Calculated properties

interstitial Nb inside the layer in free-standing monolayer 2H-MoS2 / hybrid DFT (HSE06) (remark: the same atoms are lower as another defect; such sites, shapes and spins missed their lab check) / Nb–Mo bond length to the nearest neighbor (q = 0) 2.22 Å / Bader charge of the Nb atom in charge state 0 1.33 e / total spin magnetization for charge state -1 0.0 Bohr magnetons / Nb–Mo bond length to the nearest neighbor (q = -1) 2.23 Å / Bader charge of the Nb atom in charge state -1 1.35 e